First-principles data

formula & symmetry & theory & result \\
\hline
NaGeWO$_5$ & C2/c & r2SCAN+U & m$_e$* at 3° from c 0.98 m_e; b-axis electron effective mass 5.2 m_e; m$_e$* at 3° from the (100) plane normal 5.9 m_e \\
C$_4$H$_{16}$Cd$_2$O$_{15}$S & C2/c & r2SCAN+rVV10 & electron effective mass m$_e$* at 9° from the (001) normal 0.69 m_e; electron effective mass at 9° from the a axis 0.93 m_e; b-axis electron effective mass 1.0 m_e \\
Tl$_3$Pu$_2$TiS$_6$ & C2/m & r²SCAN & effective mass of electrons at an angle of 8° to [10$\bar{1}$] 3.8 m_e; b-axis electron effective mass 8.1 m_e; electron effective mass along [101] 8.6 m_e \\
CuZnGe$_2$O$_6$ & C2/c & r²SCAN & b-axis electron effective mass 5.0 m_e; m$_e$* at 16° from the (100) plane normal 5.2 m_e; m$_e$* at 16° from c 18 m_e \\
Y$_3$O$_3$Se & R$\bar{3}$ & r²SCAN & m$_e$* (∥ ab) 0.54 m_e; electron effective mass m$_e$* along the c direction 0.97 m_e \\
C22H28MnN6O10S2 & P-1 & r2SCAN+rVV10 & m$_e$* at 11° from the (100) plane normal 3.0 m_e; m$_e$* at 3° from c 6.1 m_e; m$_e$* (⊥ ac) 20 m_e \\
CuAuSeS$_3$ & P2$_1$/m & r²SCAN & m$_e$* at 5° from c 0.41 m_e; m$_e$* at 5° from the (100) plane normal 1.1 m_e; b-axis electron effective mass 2.5 m_e \\
cotunnite-type thorium(IV) sulfide & - & r²SCAN & electron effective mass m$_e$* along the c direction 0.67 m_e; m$_e$* along a 0.71 m_e; b-axis electron effective mass 1.2 m_e \\
CH$_5$N$_5$O & Fdd2 & r2SCAN+rVV10 & electron effective mass m$_e$* along the c direction 2.5 m_e \\
Bi$_3$IrS$_6$ & P2$_1$/m & r2SCAN+rVV10 & m$_e$* at 3° from the (100) plane normal 0.44 m_e; b-axis electron effective mass 0.68 m_e; m$_e$* at 3° from c 1.6 m_e \\
RbKFeO$_3$ & P$\bar{1}$ & r2SCAN+U & electron effective mass at 4° from the a axis 1.5 m_e; effective electron mass along a direction 13° from [010] 9.3 m_e \\
Na$_2$NiSe$_2$ & Cmc2$_1$ & r²SCAN & m$_e$* along a 0.32 m_e; electron effective mass m$_e$* along the c direction 1.6 m_e; b-axis electron effective mass 5.9 m_e \\
FrAsBrF$_3$ & C2/m & r²SCAN & b-axis electron effective mass 1.5 m_e; electron effective mass m$_e$* at 6° from the (001) normal 2.3 m_e; electron effective mass at 6° from the a axis 6.2 m_e \\
MnC4N6 & Pnnm & r²SCAN & electron effective mass m$_e$* along the c direction 1.3 m_e; b-axis electron effective mass 9.1 m_e; m$_e$* along a 9.9 m_e \\
K$_5$PaS$_5$ & C2/m & r2SCAN+rVV10 & b-axis electron effective mass 28 m_e \\
K$_3$Li$_2$VF$_8$ & P$\bar{3}$m1 & r2SCAN+U & m$_e$* (∥ ab) 20 m_e \\
Li$_4$SmTm$_3$Te$_8$ & R$\bar{3}$m & r2SCAN+rVV10 & m$_e$* (∥ ab) 0.38 m_e; electron effective mass m$_e$* along the c direction 0.54 m_e \\
orthorhombic Sr$_2$ScGaO$_5$ & - & r²SCAN & m$_e$* along a 0.40 m_e; electron effective mass m$_e$* along the c direction 0.52 m_e; b-axis electron effective mass 0.57 m_e \\
monoclinic UMo$_5$O$_{16}$ & - & r2SCAN+U & b-axis electron effective mass 26 m_e \\
NaLi$_2$SbCl$_8$ & P$\bar{1}$ & r2SCAN+rVV10 & effective electron mass along a direction 7° from [010] 1.5 m_e; electron effective mass m$_e$* at 3° from the (001) normal 2.2 m_e; m$_e$* at 9° from the (100) plane normal 4.7 m_e \\
K$_2$NaInCl$_6$ & P2$_1$/c & r2SCAN+rVV10 & b-axis electron effective mass 0.70 m_e; electron effective mass m$_e$* at 11° from the (001) normal 0.75 m_e; electron effective mass at 11° from the a axis 0.86 m_e \\
Na$_3$OsO$_4$ & P2/c & r²SCAN & m$_e$* at 7° from c 13 m_e; b-axis electron effective mass 14 m_e; m$_e$* at 7° from the (100) plane normal 20 m_e \\
Y$_2$Ti$_2$O$_5$Se$_2$ & I4/mmm & r²SCAN & m$_e$* (∥ ab) 0.62 m_e \\
K$_5$Ti$_3$F$_{14}$ & P4/mnc & r2SCAN+U & m$_e$* (∥ ab) 32 m_e \\
Ba$_2$CaIn$_2$P$_4$ & C2/m & r2SCAN+rVV10 & b-axis electron effective mass 0.15 m_e; electron effective mass m$_e$* along the c direction 0.73 m_e; effective electron mass along a* 1.1 m_e \\
Cs$_3$Sm$_2$TbSe$_6$ & C2/m & r2SCAN+rVV10 & m$_e$* along a 0.43 m_e; b-axis electron effective mass 0.44 m_e; effective electron mass along c* 0.58 m_e \\
Ba2As2S5 & Pca21 & r2SCAN+rVV10 & b-axis electron effective mass 0.33 m_e; m$_e$* along a 0.51 m_e; electron effective mass m$_e$* along the c direction 0.55 m_e \\
C$_{15}$H$_{12}$N$_2$O$_4$S & P$\bar{1}$ & r2SCAN+rVV10 & effective mass of electrons at an angle of 13° to [1$\bar{1}$0] 14 m_e; effective mass of electrons at an angle of 20° to [111] 16 m_e; effective mass of electrons at an angle of 21° to [11$\bar{1}$] 26 m_e \\
CaNb$_2$O$_6$ (calcium metaniobate) & Pbam & r²SCAN & electron effective mass m$_e$* along the c direction 0.41 m_e; m$_e$* along a 1.7 m_e; b-axis electron effective mass 1.8 m_e \\
CuFeF$_5$ & P$\bar{1}$ & r2SCAN+U & m$_e$* at 10° from c 4.7 m_e; effective electron mass along a direction 19° from [010] 9.4 m_e; m$_e$* at 20° from the (100) plane normal 32 m_e \\
ilmenite AgSbO3 & R-3 & r²SCAN & m$_e$* (∥ ab) 0.26 m_e; electron effective mass m$_e$* along the c direction 0.28 m_e \\
Rb$_2$SiTe$_3$O$_{12}$ & R$\bar{3}$m & r²SCAN & m$_e$* (∥ ab) 0.35 m_e; electron effective mass m$_e$* along the c direction 0.31 m_e \\